Calculated properties

compound  case  functional  remark  result
slab model of the orthorhombic Pca21 Hf$_{0.5}$Zr$_{0.5}$O$_2$ (111) surface (free-standing, 5 cation layers)  polar axis c, Hf and Zr in alternate planes, in-plane lattice relaxed, with areas as cut, with 1 × (OH⁻ added on the positive face and H⁺ added on the negative face) per 45 Å² cell  r²SCAN+rVV10  not checked against measurements  avg. O bond length (O CN = 2, negative polar face) 1.98 angstrom; average Bader charge of 2-fold cation-coordinated oxygen at the negatively polarized surface -1.26 e; avg. O bond length (O CN = 3, negative polar face) 2.14 angstrom; average Bader charge of 3-fold cation-coordinated oxygen at the negatively polarized surface -1.33 e; avg. O bond length (O CN = 4, negative polar face) 2.17 angstrom; average Bader charge of 4-fold cation-coordinated oxygen at the negatively polarized surface -1.33 e
slab model of the orthorhombic Pca21 HfO$_2$ (111) surface (free-standing, 6 cation layers)  polar axis c, bare  r²SCAN+rVV10  not checked against measurements  avg. O bond length (O CN = 2, positive polar face) 2.04 angstrom; average Bader charge of O_2c on the P+ surface -1.31 e; avg. O bond length (O CN = 3, positive polar face) 2.14 angstrom; average Bader charge of O_3c on the P+ surface -1.34 e; avg. O bond length (O CN = 4, positive polar face) 2.17 angstrom; average Bader charge of O_4c on the P+ surface -1.34 e
slab model of the orthorhombic Pca21 ZrO$_2$ (001) surface (free-standing, 6 cation layers)  polar axis c, with 1 × (O²⁻ added on the positive face and O²⁻ taken off on the negative face) per 27 Å² cell, faces named by its polarization as cut  r²SCAN+rVV10  not checked against measurements; the film left that phase as it relaxed, and what it became depends on the search  avg. O bond length (O CN = 2, negative polar face) 2.04 angstrom; average Bader charge of 2-fold cation-coordinated oxygen at the negatively polarized surface -1.28 e; avg. O bond length (O CN = 3, negative polar face) 2.06 angstrom; average Bader charge of 3-fold cation-coordinated oxygen at the negatively polarized surface -1.29 e; avg. O bond length (O CN = 4, negative polar face) 2.25 angstrom; average Bader charge of 4-fold cation-coordinated oxygen at the negatively polarized surface -1.38 e